Q: What does PBEsol on HSE06 geometries give for the Ag_Si defect in 3C-carborundum [F4̄3m, cubic] (3C polytype, charge -1, spin 1, about C3v symmetry, nucleus: Ag with 4 C at 2.12 to 2.15 Å, part of the defect, 2.15 Å from the atom with the most spin) (remark: transition-metal guests' couplings missed their lab check; the orbital term is left out, and may be large)?
A: The anisotropic ¹⁰⁷Ag hyperfine constant b (A∥ = a + 2b) is 9.14 MHz.